RPBE at r2SCAN's lattice predicts that an O-on-P substitution paired with a N-on-P substitution (O_P–N_P) in zinc-blende InP (F-43m) (charge -1, C1 but nearly Cs symmetry) has an average O–In bond length (3 bonds of the defect O, 64-site supercell, single k-point) of 2.234 Å and an average N–In bond length (3 bonds of the defect N, 64-site supercell, single k-point) of 2.228 Å.